{"formula": "isolated Fe adatom on graphene", "xc": "r2SCAN+rVV10", "remark": "functionals disagree on its spin", "nearest-neighbor C distance at the saddle point of the minimum-barrier hop [angstrom]": 2.15, "height above the topmost atom of the clean surface at the saddle point of the lowest-barrier hop [angstrom]": 2.11, "q_Bader at the saddle point of the easiest hop [e]": 0.34, "absolute value of the Hirshfeld-projected spin moment on the adatom, easiest-hop TS [Bohr magnetons]": 4.07}
{"formula": "a single Rh adatom on bare TiC(100)", "xc": "r2SCAN+rVV10", "nearest-neighbor C distance at the saddle point of the minimum-barrier hop [angstrom]": 1.91, "height above the topmost atom of the clean surface at the saddle point of the lowest-barrier hop [angstrom]": 1.70, "q_Bader at the saddle point of the easiest hop [e]": -0.22, "absolute value of the Hirshfeld-projected spin moment on the adatom, easiest-hop TS [Bohr magnetons]": 0.00}